PBEsol predicts that Zr<sub>4</sub>C<sub>3</sub>N in R-3m, no. 166 (under biaxial strain of -2.25% in the (0001) plane, other dimensions fixed) has a N(E) within ~0.2 eV of E<sub>F</sub> of 0.180 states/eV per atom, a ΔE vs. the undeformed cell of 25.50 meV atom⁻¹ and an average in-plane stress (tensile positive) of -14.89 GPa. PBEsol gives InBSb2 in R3m a N(E) within ~0.2 eV of E<sub>F</sub> of 0.223 states/eV per atom and a mean Fermi speed of 4.509 10⁵ m/s. PBE predicts that Fe<sub>3</sub>ZnSi<sub>6</sub> in R-3m, no. 166 has a cell volume per atom of 13.9 Å^3/atom. PET-MAD-S 1.6 (machine-learned potential) gives Pb3S2Se in P-3m1 (+1.6% biaxial strain in the (0001) plane) a cell volume per atom of 28.0 Å^3/atom.